Calculated properties

Within CCSD(T)//ωB97X-D3(BJ), the gas-phase oxidative addition RhCl(CO) + SiH2Cl2 → RhH(SiHCl2)Cl(CO) (remark: the same calculation in ωB97M-V missed its lab check on transition metals' reaction enthalpies) is found to have a ΔH_rxn at 298 K of -202.8 kJ/mol.

Within rev-vdW-DF2//PBE0-D3(BJ), the gas-phase reaction CH2CCCCH2 → CH2CCCCH + H is found to have an enthalpy of reaction at 298 K of 350.3 kJ/mol.

the silyl-transfer reaction Hf(CH₃O)₄ + SiH₄ → Hf(CH₃O)₃(SiH₃) + CH₃OH in the gas phase was studied in PW6B95-D3(BJ)//ωB97X-D3(BJ) (remark: not checked against measurements), where its ΔH_rxn at 298 K equals 155.4 kJ/mol.

the gas-phase reaction SnMe4 + H2S → SnMe3(SH) + CH4 was studied in PBE0-D3(BJ) (remark: not checked against measurements), where its enthalpy of reaction at 298 K equals -92.3 kJ/mol and its ΔS_rxn at 298 K and 1 bar equals 8 J/(mol K).

the gas-phase ligand exchange InF3 + AlH3 → InHF2 + AlH2F was studied in r2SCAN-D4//ωB97X-D3(BJ) (remark: not checked against measurements), where its ΔH_rxn at 298 K equals -173.3 kJ/mol.

Within r2SCAN-D4//ωB97X-D3(BJ), the metathesis reaction MoI₄ + Al(CH₃)₃ → Mo(CH₃)I₃ + Al(CH₃)₂I in the gas phase (remark: not checked against measurements) is found to have a ΔH_rxn at 298 K of -27.3 kJ/mol.

Within ωB97M-V//ωB97X-D3(BJ), the gas-phase reaction Al(CH3CH(CH3)O)(CH3)2 + Si(OH)(OSiH3)3 → Al(OSi(OSiH3)3)(CH3)2 + CH3CH(CH3)OH (second reactant: a molecular model of a lone silanol; surface modeled: silica) (remark: not checked against measurements; the pair has a much lower bound form, so the molecule may stay on the site instead; the new group bends back onto the metal, which a surface may not allow) is found to have a ΔH_rxn at 298 K of -33.2 kJ/mol, a Gibbs free energy of the products relative to the reactants at 100 °C and 1 bar of -16.5 kJ/mol, a Gibbs free energy of the products relative to the reactants at 200 °C and 1 bar of -13.3 kJ/mol, a Gibbs free energy of the products relative to the reactants at 300 °C and 1 bar of -10.3 kJ/mol and a Gibbs free energy of the products relative to the reactants at 400 °C and 1 bar of -7.5 kJ/mol.

the gas-phase reaction InBr3 + NH3 → InBr2(NH2) + HBr was studied in ωB97M-V//PBE0-D3(BJ) (remark: not checked against measurements), where its enthalpy of reaction at 298 K equals 108.1 kJ/mol, its Gibbs free energy of reaction at 298 K and 1 bar equals 103 kJ/mol, its Gibbs free energy of reaction at 500 K and 1 bar equals 99 kJ/mol and its Gibbs free energy of reaction at 700 K and 1 bar equals 94 kJ/mol.

Within PBE0-D3(BJ), the gas-phase reaction BiH2(vinyl) → BiH3 + C2H2 (remark: not checked against measurements) is found to have an enthalpy of reaction at 298 K of 163.2 kJ/mol and a ΔS_rxn at 298 K and 1 bar of 126 J/(mol K).

the gas-phase reaction Sb(NEtMe)3 + H2O → Sb(NEtMe)2(OH) + HNEtMe was studied in ωB97M-V//PBE0-D3(BJ) (remark: not checked against measurements), where its enthalpy of reaction at 298 K equals -27.6 kJ/mol, its Gibbs free energy of reaction at 298 K and 1 bar equals -40 kJ/mol, its Gibbs free energy of reaction at 500 K and 1 bar equals -49 kJ/mol and its Gibbs free energy of reaction at 700 K and 1 bar equals -59 kJ/mol.

the gas-phase reaction CH3NCO → CH3 + NCO was studied in RPBE//PBE0-D3(BJ) (remark: not checked against measurements), where its enthalpy of reaction at 298 K equals 349.1 kJ/mol.

the gas-phase reaction cyclo[C(CHCH2)CHCHCHCHCH] → cyclo[C(CHCH)CHCHCHCHCH] + H was studied in r2SCAN-D4//PBE0-D3(BJ) (remark: not checked against measurements), where its enthalpy of reaction at 298 K equals 442.1 kJ/mol.

Within ωB97M-V//PBE0-D3(BJ), the gas-phase reaction InH2(OiPr) → InH + iPrOH (remark: not checked against measurements) is found to have an enthalpy of reaction at 298 K of 43.2 kJ/mol, a Gibbs free energy of reaction at 298 K and 1 bar of 2 kJ/mol, a Gibbs free energy of reaction at 500 K and 1 bar of -27 kJ/mol and a Gibbs free energy of reaction at 700 K and 1 bar of -55 kJ/mol.

Within ωB97M-V//ωB97X-D3(BJ), the formation of Ta(SiCl₂F)F₄ from TaF₅ and SiCl₂ via gas-phase insertion (remark: this method missed its lab check on transition metals' reaction enthalpies) is found to have a ΔH_rxn at 298 K of -91.4 kJ/mol, a Gibbs free energy of the products relative to the reactants at 100 °C and 1 bar of -34.8 kJ/mol, a Gibbs free energy of the products relative to the reactants at 200 °C and 1 bar of -18.7 kJ/mol, a Gibbs free energy of the products relative to the reactants at 300 °C and 1 bar of -2.6 kJ/mol and a Gibbs free energy of the products relative to the reactants at 400 °C and 1 bar of 13.4 kJ/mol.

the gas-phase reaction Al(CH3)2Cl → Al(CH3) + CH3Cl was studied in ωB97M(2)//PBE0-D3(BJ) (remark: not checked against measurements), where its enthalpy of reaction at 298 K equals 344.7 kJ/mol.

the gas-phase reaction RuF5 + H2 → RuHF4 + HF was studied in r2SCAN-D4//PBE0-D3(BJ) (remark: not checked against measurements), where its enthalpy of reaction at 298 K equals -58.2 kJ/mol.